Computed values

Al₃As₂Sb (space group I4̄m2)
functional: DFT (LDA)
ΔEf: -0.37 eV atom⁻¹

ordered NiSi₀.₇₅Ge₀.₂₅ (space group Pm)
functional: GFN1-xTB (tight binding)
remark: doubtful: it relaxed to a cell whose proportions differ from the given one's by over 8%
average volume per atom: 13.8 Å3/atom

MnTe (space group P63/mmc), +2.4% biaxial strain in the (0001) plane
functional: DFT (LDA)
magnetic moment: 0.93 μB per atom

Ga2NP (space group R3m)
functional: LAK
D(E) averaged from about 0.2 eV below to about 0.2 eV above EF: 0.040 states/eV per atom